Formula  Space group  Case  Method  Remark  Result
AlInPd2Ba (100)  P4/nmm  4.6 Å film  r2SCAN+rVV10  -  work function Φ 2.26 eV
Mo4Ta3 (0001)  R-3m  13.0 Å film  HSE06 hybrid DFT  -  work function Φ 3.91 eV
Zr2HfPb3O9  P3m1  Sr on the Pb site (SrPb) (site 3 of 3), 1 in 9  DFT (PBEsol)  -  ΔE_sub -4.03 eV
Sn4Ir4In2Ca (001)  I-42m  9.6 Å film  DFT (PBEsol)  doubtful  electronic DOS in a window of about ±0.2 eV centered on the Fermi energy 0.538 states/eV per atom
Sc3Hf3MnBi2  P-62m  neutral Bi vacancy, 27-atom cell  DFT (PBEsol)  -  average outward relaxation of the first-neighbor shell around the defect -0.024 angstrom; maximum host-atom displacement 0.075 angstrom
ZnSr2O2I2  I4/mmm  -  MACE-MPA-0+D3(BJ) (machine-learned potential)  -  G_VRH 26.94 GPa; Young's modulus E in the Hill approximation 64.43 GPa; c11 95.92 GPa; c12 50.64 GPa; c13 14.16 GPa; c33 32.43 GPa
SnSi3CGe3  R3m  -  r2SCAN meta-GGA  -  a-axis length 3.831 angstrom; lattice parameter c 37.63 angstrom; ρ 4.508 g/cm3; mean NN distance 2.241 angstrom; smallest interatomic separation 1.893 angstrom
HgGa2Se2  C2/m  (010) surface, 7.5 Å film  DFT (PBEsol)  -  electron affinity 3.96 eV
Zn3TiZr2  P4/mmm  -  r2SCAN+SOC  -  electronic DOS in a window of about ±0.2 eV centered on the Fermi energy 0.303 states/eV per atom
PdCs2H4 (100)  P42/mnm  9.2 Å film  r2SCAN meta-GGA  -  electron affinity 1.15 eV
NiMn2Cr  Fm-3m  -  DFT (PBEsol)  doubtful  electronic DOS in a window of about ±0.2 eV centered on the Fermi energy 1.123 states/eV per atom; average Fermi velocity 1.962 10⁵ m/s; spin polarization around the Fermi energy -55.73 %; G_VRH 54.71 GPa; Young's modulus E in the Hill approximation 149.1 GPa; c11 200.1 GPa
HgCdSSe  P3m1  Al on the Hg site (AlHg) (next to 1 S and 3 Se), 25% Al  HSE06 hybrid DFT  -  computed ε(lowest unoccupied) − ε(highest occupied) 0.000 eV
Zn3MgSi2O8  C2  neutral Si vacancy (VSi), 28-atom cell, from the pure elements  HSE06 hybrid DFT  doubtful: it includes the strain energy of another functional's geometry  formation enthalpy 14.75 eV
AuAgK2Te2 (11-20)  P-6m2  4.7 Å film  HSE06 hybrid DFT  -  computed E_g^dir 2.461 eV
CdPb3SeTe3 (010)  Amm2  22.0 Å film  HISS  doubtful: the cell's symmetry or starting geometry may have kept it from a lower structure  computed bandgap 0.80 eV
Cu2PdSc4Mg (11-20)  R-3m  7.0 Å film  HSE12s  -  work function Φ 3.67 eV
BiAg14Au  Amm2  neutral Ag vacancy (VAg) (site 1 of 7), 32-atom cell, from the pure elements  DFT (PBEsol)  -  formation enthalpy 1.01 eV
ThBaSb2 (11-20)  R-3m  9.2 Å film  HISS  -  computed bandgap 0.95 eV
Ni2UP2 (100)  I4/mmm  7.4 Å film  r2SCAN meta-GGA  doubtful: the cell isn't fully relaxed  electronic DOS in a window of about ±0.2 eV centered on the Fermi energy 0.806 states/eV per atom; spin polarization around the Fermi energy 36.09 %; highest spin moment of any atom 2.734 Bohr magnetons
Zr3RhCo2Ga3  P-62m  (10-10) surface, 12.0 Å film  HSE06 hybrid DFT  doubtful: it includes the strain energy of another functional's geometry  specific surface energy 2.26 J/m^2
Pt2MoGe3 (110)  Pmc21  10.1 Å film  HSE06 hybrid DFT  -  work function Φ 4.71 eV
TiIrCo6  P4/mmm  Ag substituting for Ir, 1 in 4  r2SCAN meta-GGA  doubtful  electronic DOS in a window of about ±0.4 eV centered on the Fermi energy 0.803 states/eV per atom; spin polarization around the Fermi energy -59.07 %; total magnetic moment per cell 38.28 Bohr magnetons; highest spin moment of any atom 1.895 Bohr magnetons
PtNi2F8  -  (001)-oriented film, about 8 Å thick (on the ordered crystal's own axes), with H for the outermost F  EV93  -  magnetic moment 0.36 μB per atom
Co2Al3Si  Fd-3m  neutral Al-on-Si antisite, 24-atom cell  r2SCAN meta-GGA  -  average outward relaxation of the first-neighbor shell around the defect 0.026 angstrom; maximum host-atom displacement 0.048 angstrom